Computed values

We ran r2SCAN on Zn substitution for Ti at the (131) TB of C54 TiSi2 (0.73 nm² of boundary area per solute atom, cell axes in order of increasing length a, b, c) (remark: not checked against measurements) and found that its Rice-Wang ΔW_sep per solute, most favorable free-surface site on either side of the fracture (< 0 embrittling) is -1.87 eV, its Δ(2γ_int), solute at its most stable site on either fracture surface is -0.41 J/m^2 and its ΔE_seg,surf vs substitutional site in bulk TiSi2, most stable site on either fracture surface, negative if bound is -2.54 eV. We ran HSE06-D3//r2SCAN+rVV10 on ClF3 adsorbed on Ge(100)-(2×1), with one OH and one H on each dimer, and every OH on the same side of the row (coverage 0.78 per nm², intact) (remark: not checked against measurements; at best metastable, as a reacted form is lower in r2SCAN+rVV10) and found that its E_ads (negative for stable adsorption) is -0.61 eV. We ran optB88-vdW//rev-vdW-DF2 on the reaction Hf(NH3)CpCl2* → Hf(NH2)CpCl2* + H* on Hf/N-terminated HfN(100) (remark: the same calculation in rev-vdW-DF2 missed its lab check; the barrier may be too low, as DFT didn't follow the whole path) and found that its energy barrier for the surface reaction from the adsorbed initial state is 0.65 eV. When an N atom (in C11H24N3Zr; bonded to 2 C and Zr, and to Hf of the surface) of reacted ZrCp(NMe2)3 (turned into C11H24N3Zr (with H from the slab, on Hf and O)) on hydroxylated monoclinic HfO2(001), with 7.6 bridging OH per nm² (coverage 0.95 per nm²) is calculated with r2SCAN on r2SCAN+rVV10 geometries (remark: other products may be lower), the ground-state Bader charge of N is -1.29 e, the q_Bader(N) with the core hole (hole charge included) is -1.21 e and the change in adsorbate Bader electron population from the ground state to the core-hole state (overestimates electron transfer) is 0.21.